Computed values

Q: What does GGA-PBEsol give for Al diffusion along the Σ7 (321)[-111] symmetric tilt grain boundary in bcc Mo (remark: the same calculation in r2SCAN missed its lab check)?
A: The vacancy-mediated migration barrier of substitutional Al on Mo sites along [-111], as an Al–vacancy pair is 1.36 eV, the vacancy-mediated migration barrier of substitutional Al on Mo sites along [1-45], as an Al–vacancy pair is 1.93 eV, the activation energy for migration of the Al interstitial or interstitialcy along [-111] is 0.35 eV and the activation energy for migration of the Al interstitial or interstitialcy along [1-45] is 3.19 eV.